[r2SCAN] NaOCN (space group Cm): highest effective piezoelectric constant e_33 along any direction = 0.27 C/m2, maximum piezoelectric coupling k² of a plate's thickness-extension mode = 5.1 %